DFT results

DFT (r2SCAN) predicts that the orthorhombic NiV2O6 (0 1 0) surface (Amm2) (10.7-Å-thick slab) has a surface energy of 0.52 J/m2.
MACE-MPA-0 (machine-learned potential) predicts that the (11-20) surface of BaCaAu2As2 (P-3m1) (8.9 Å film) has a surface energy of 0.68 J/m2.
DFT (LDA) gives a Na atom occupying an Al lattice site (NaAl) in chalcopyrite AgAlSe2 (with 25% sodium) (remark: doubtful) a net spin moment of the cell of 0.382 μB and a largest spin moment on one atom of 0.083 μB.
DFT (r2SCAN) gives a Sn atom occupying an As lattice site (SnAs) in tetragonal SrFe2PAs (I4mm) (1/5 substitution) a lattice constant a of 3.883 Å, a lattice constant c of 11.53 Å, a mean distance from the doped site to its 4 nearest neighbours of 2.479 Å and a change in volume per atom of 1.522 %.
PBEsol+DMFT gives rhombohedral Ti7Co6 (R-3m) a largest lasting moment of a d shell in the paramagnet of 0.171 μB, a largest instantaneous moment of a d shell of 1.655 μB and a mass enhancement of the quasiparticles of 1.266.
DFT-PBEsol predicts that a C atom occupying a N lattice site (CN) (site 1 of 2) in hexagonal Zr4AlN3 (P63/mmc) (1/18 substitution) has a substitution energy of 1.74 eV.
optB88-vdW predicts that a Rh atom occupying a Ge lattice site (RhGe) in rutile GeO2 (1/8 substitution) (remark: doubtful: differences from other cells or methods may come from unequal k-meshes, smearings or other settings) has a largest spin moment on one atom of 0.554 μB.
HSE03 predicts that a Ta atom occupying a Hf lattice site (TaHf) in cubic HfRu3C (Pm-3m) (1/8 substitution) has a density of states within about 0.4 eV of the Fermi level of 0.236 states/eV per atom.
PET-OMat-S (machine-learned potential) predicts that trigonal Mn9SiGe2 (P-3m1) has a shear modulus (Hill average) of 69.28 GPa, a Young's modulus (Hill average) of 181.2 GPa, a highest zone-centre vibration of the computed cell of 346.8 cm⁻¹, an energy of mixing from Mn3Ge and Mn3Si in the Pm-3m structure of 3.737 meV/atom, a Poisson's ratio (Hill average) of 0.308 and a longitudinal speed of sound in a polycrystal of 5.707 km/s.
r2SCAN-L gives tetragonal IrAl5 (I4/mcm) a density of states within about 0.4 eV of the Fermi level of 0.300 states/eV per atom.
PBEsol+D3(BJ) gives GaAlSSe2 (Cc) a hole mass (harmonic mean over directions) of 0.574 m_e.
SCAN predicts that a Bi atom occupying a Sb lattice site (BiSb) in hexagonal Ti6InSb2 (P-62m) (with 25% bismuth) has a density of states within about 0.4 eV of the Fermi level of 0.752 states/eV per atom.
DFT (LDA) predicts that a neutral S vacancy (VS) (next to 3 Sn) in monoclinic TaSn3S4Se4 (P2/m) (24-atom supercell) has a density of states within about 0.4 eV of the Fermi level of 0.305 states/eV per atom.
hybrid DFT (HSE06) predicts that hexagonal Mn (P63/mmc) has a calculated band gap of 0.00 eV. In experiments on Mn (phase not stated), the band gap is 0 eV (a metal, no gap).
r2SCAN+D3(BJ) gives the tetragonal Ti3Sn (1 0 0) surface (I4/mmm) (6.0-Å-thick slab) a calculated band gap of 0.00 eV.
PET-MAD-S 1.6 (machine-learned potential) gives orthorhombic Cr16Si2Al9 (Fmm2) (distant dopant pair) an interaction energy of the pair (negative for attraction) of 0.063 eV.